Calculated properties

* bixbyite In$_{2}$O$_{3}$, point defect N$_\text{O}$, charge +2, spin 1/2, about C1 symmetry, nucleus: In with 5 O at 2.09 to 2.21 Å and 1 N at 2.32 Å, 2.32 Å from the atom with the most spin: DD-PBE0 on HSE06 geometries ¹¹⁵In nuclear quadrupole coupling constant 266 MHz, N↑ − N↓ in the atom's Voronoi cell 0.011 electrons